Calculated properties

An O atom (bonded to 1 In, 1 Ga and 1 Zn; 2.64 Å from the defect) at interstitial H (charge -1; as a hydroxyl; nearest metals Ga at 2.4 Å, Zn at 2.8 Å, In at 2.9 Å, Ga at 3.0 Å and Ga at 3.2 Å) in underdense amorphous InGaZnO4 of density 5.24 g/cm³ was studied in HSE06 on r2SCAN geometries (remark: such values missed their lab check; a learned potential made the glass; it may ionize in a larger cell; metals trap two of the electrons, and in HSE06 such forms are almost never as stable as charge +1; includes a lasting rearrangement of the glass), where its ¹⁷O quadrupole coupling constant (C_Q) equals 5.17 MHz.